Q: What does HSE06 give for a neutral interstitial C atom (C$_{i}$) in MoPt$_2$SiGe$_2$ (space group Pmc2$_1$) (24-atom supercell)?
A: The density of states within about 0.4 eV of the Fermi level is 0.215 states/eV per atom.

Q: What does r2SCAN+D3(BJ) give for a neutral interstitial O atom (O$_{i}$) in In$_6$Ga$_2$N$_5$As$_3$ (space group P3m1) (48-atom supercell) (remark: doubtful: the cells may differ in a second way, such as a distortion that only some of them made, so their differences needn't come from the stated change)?
A: The density of states within about 0.4 eV of the Fermi level is 0.103 states/eV per atom.

Q: What does HSE06 give for NbMo3WAl (space group Cm)?
A: The density of states within about 0.4 eV of the Fermi level is 0.503 states/eV per atom and the energy of mixing from Mo4WAl and Nb4WAl in the C2/m structure is -5.063 meV/atom.

Task: estimate the HSE06 result for a neutral Y vacancy (site 1 of 3) in MgY3Ag4 (space group P4/mmm) (32-atom cell).
Answer: density of states within about 0.4 eV of the Fermi level 0.605 states/eV per atom

Task: estimate the r2SCAN+rVV10 result for the neutral Y vacancy (V$_{Y}$) in Y$_2$Ni$_4$Ga$_3$Si (space group P$\bar{4}$m2) (30-atom supercell).
Answer: density of states within about 0.4 eV of the Fermi level 0.594 states/eV per atom

Q: What does HSE06 give for PdIn$_2$ (space group Fddd)?
A: The density of states within about 0.4 eV of the Fermi level is 0.293 states/eV per atom.

Task: estimate the PBEsol result for a neutral Hf vacancy in Hf2CrRh (space group P4/mmm) (32-atom cell).
Answer: density of states within about 0.4 eV of the Fermi level 0.788 states/eV per atom, spin polarisation near the Fermi level -41.95 %, net spin moment of the cell 10.58 μB and largest spin moment on one atom 1.569 μB

Task: estimate the AM05 result for Sr2AgAuBi2 (space group P-4m2).
Answer: density of states within about 0.4 eV of the Fermi level 0.108 states/eV per atom and energy of mixing from SrAuBi and SrAgBi in the F-43m structure 2.184 meV/atom

Q: What does PBEsol give for MnNi3Zn2 (space group P4/mmm)?
A: The density of states within about 0.4 eV of the Fermi level is 0.558 states/eV per atom, the spin polarisation near the Fermi level is -1.88 % and the largest spin moment on one atom is 3.274 μB.

Task: estimate the rev-vdW-DF2 result for Ge at the Al position (Ge$_{Al}$) in RuCuAl$_2$ (space group Fm$\bar{3}$m) (on 1 of 16 sublattice sites).
Answer: density of states within about 0.4 eV of the Fermi level 0.430 states/eV per atom

Q: What does SG4 give for a neutral interstitial B atom (B$_{i}$) in Ca$_2$IrCuN (space group P4/mmm) (30-atom supercell)?
A: The density of states within about 0.4 eV of the Fermi level is 0.337 states/eV per atom.

Task: estimate the PBEsol result for Nb at the Ti position (Nb$_{Ti}$) (next to 4 Bi and 8 Ti) in Ti$_7$Bi (space group I4/mmm) (on 1 of 28 sublattice sites) (remark: doubtful: it relaxed to a cell whose proportions differ from the given one's by over 8%).
Answer: density of states within about 0.4 eV of the Fermi level 1.349 states/eV per atom

Q: What does HSE06 give for a neutral In-on-Pd antisite (In$_{Pd}$) (site 3 of 3) in Ba$_2$Pd$_4$InSn$_3$ (space group P$\bar{4}$m2) (30-atom supercell)?
A: The density of states within about 0.4 eV of the Fermi level is 0.456 states/eV per atom.

Task: estimate the r2SCAN+SOC result for Au at the Zn position (Au$_{Zn}$) in Mg$_4$NiZn (space group Fmmm) (on 1 of 4 sublattice sites).
Answer: density of states within about 0.4 eV of the Fermi level 0.388 states/eV per atom

Task: estimate the r2SCAN result for IrCoNi4Al6 (space group Fmm2).
Answer: density of states within about 0.4 eV of the Fermi level 0.472 states/eV per atom

Q: What does HISS give for a neutral interstitial H atom (H$_{i}$) in PdCu$_4$In (space group F$\bar{4}$3m) (24-atom supercell)?
A: The density of states within about 0.4 eV of the Fermi level is 0.228 states/eV per atom.

Q: What does LDA give for Si substituting for Ga in Mg9InGa2 (space group P4/mmm) (1 in 8)?
A: The density of states within about 0.4 eV of the Fermi level is 0.365 states/eV per atom.

Q: What does HSE06 give for Zn substituting for Ag in Pt3Ag (space group I4/mmm) (1 in 8)?
A: The density of states within about 0.4 eV of the Fermi level is 0.745 states/eV per atom.

Task: estimate the PBEsol result for a neutral S interstitial in WTiSn2S8 (space group C2/m) (24-atom cell) (remark: doubtful: the cell's symmetry or starting geometry may have kept it from a lower structure).
Answer: density of states within about 0.4 eV of the Fermi level 0.425 states/eV per atom

Task: estimate the r2SCAN result for a neutral P vacancy in SrNi6P2 (space group P4/mmm) (36-atom cell).
Answer: density of states within about 0.4 eV of the Fermi level 0.935 states/eV per atom, spin polarisation near the Fermi level -35.12 %, net spin moment of the cell 8.986 μB and largest spin moment on one atom 0.925 μB

Task: estimate the HSE06 result for SrPdSb (space group P6$_3$/mmc).
Answer: density of states within about 0.4 eV of the Fermi level 0.677 states/eV per atom

Task: estimate the HISS result for Mg$_2$B (space group C2/m).
Answer: density of states within about 0.4 eV of the Fermi level 0.243 states/eV per atom

Q: What does PBEsol give for Co$_6$Al$_7$Ga (space group Pm)?
A: The density of states within about 0.4 eV of the Fermi level is 0.708 states/eV per atom and the energy of mixing from Co3Ga4 and Co3Al4 in the R-3m structure is -5.236 meV/atom.

Task: estimate the LDA result for Ti$_3$Nb$_3$Pt$_2$ (space group R32).
Answer: density of states within about 0.4 eV of the Fermi level 0.797 states/eV per atom